Calculated properties

crystal	system	theory	remark	mean distance from N to 2 N neighbours (for the defect's N) [Å]	net spin moment [μB]
β-trisilicon tetranitride	nitrogen on the silicon site, defect charge -2, C1 point symmetry	r2SCAN	the defect has a further local mode, which wasn't calculated	1.444	1